{"formula": "GeSi₂N₄", "sg": "P2₁/m, #11", "case": "neutral N monovacancy (site 3 of 4), 28-atom supercell, referenced to the pure elements", "xc": "SevenNet-l3i5 (machine-learned potential)", "formation energy [eV]": 3.9}
{"formula": "Sc₂Sn₂O₇", "sg": "Fd3̄m, #227", "case": "neutral Sc monovacancy, 44-atom supercell, referenced to the pure elements", "xc": "DFT-PBEsol", "formation energy [eV]": 13.1}
{"formula": "Hf₂Te₃S₃", "case": "neutral Hf monovacancy (site 1 of 2) in a sheet, 32-atom supercell, referenced to the pure elements", "xc": "DFT (r2SCAN)", "remark": "doubtful: it includes the strain energy of another functional's geometry", "formation energy [eV]": 4.5}
{"formula": "InGa₇As₈", "sg": "P1, #1", "case": "neutral Ga monovacancy (site 6 of 7), 32-atom supercell, referenced to the pure elements", "xc": "DFT (r2SCAN)", "remark": "doubtful: it includes the strain energy of another functional's geometry", "formation energy [eV]": 3.6}
{"formula": "NbW2MoS8", "sg": "P3m1", "case": "neutral Mo-on-W antisite (site 1 of 2), 36-atom cell, from the pure elements", "xc": "PBE+rVV10L", "remark": "doubtful: it includes the strain energy of another functional's geometry", "formation energy [eV]": -0.2}
{"formula": "Ga₂Al₃PSb₄", "sg": "Cm, #8", "case": "neutral Al monovacancy (next to 4 Sb), 30-atom supercell, referenced to the pure elements", "xc": "DFT (r2SCAN)", "remark": "doubtful", "formation energy [eV]": 2.6}
{"formula": "ZrBr3", "sg": "P63/mcm", "case": "neutral Zr vacancy, 24-atom cell, Zr-rich", "xc": "PBE+D3(BJ)", "formation energy [eV]": 1.3}
{"formula": "NaSi2", "sg": "P4132", "case": "neutral Na-on-Si antisite, 24-atom cell, Na-rich", "xc": "DFT (r2SCAN)", "formation energy [eV]": 1.1}